First-principles data

We ran r2SCAN+rVV10 on Sb and Se on each other's sites in orthorhombic Sb₂Se₃ (space group #62) (charge: 0) and found that its energy to exchange two nearby atoms is 2.06 eV. We ran DFT-r2SCAN on Na and Th on each other's sites in monoclinic Na₂Th(PO₄)₂ (space group #15) (charge: 0) and found that its energy to exchange two nearby atoms is 1.30 eV. When As and Sr on each other's sites in monoclinic SrAs₃ (space group #12) (charge: 0) is calculated with r2SCAN+rVV10 (remark: ends as another defect, in which an exchanged atom lies far from the site that it was given), the energy to exchange two nearby atoms is 2.18 eV. We ran DFT-r2SCAN on Cu and In on each other's sites in orthorhombic Cu₂In₂O₅ (space group #33) (charge: 0) and found that its energy to exchange two nearby atoms is 1.37 eV. We ran DFT-r2SCAN on N and W on each other's sites in NbO-type WN (charge: 0) (remark: ends as another defect, in which an exchanged atom lies far from the site that it was given) and found that its energy to exchange two nearby atoms is 5.42 eV. When Cu and Sb on each other's sites in hexagonal BaCuSb (space group #194) (charge: 0) is calculated with r2SCAN+rVV10, the energy to exchange two nearby atoms is 2.46 eV. We ran DFT-r2SCAN on Ti and Y on each other's sites in pyrochlore Y₂Ti₂O₇ (charge: 0) and found that its energy to exchange two nearby atoms is 2.27 eV. We ran DFT-r2SCAN on Ba and Hf on each other's sites in orthorhombic BaHfF₆ (space group #67) (charge: 0) and found that its energy to exchange two nearby atoms is 3.53 eV.